Computed values

ordered Zr0.25Ti0.75Se3 (Cm)
functional: HSE06+D3
mean distance from Zr to its 8 nearest neighbours: 2.743 Å
mean distance from Ti to its 8 nearest neighbours: 2.659 Å

ZrHfSc6O12 (Pm)
functional: r²SCAN
mean distance from Zr to its 8 nearest neighbours: 2.306 Å
mean distance from Hf to its 8 nearest neighbours: 2.277 Å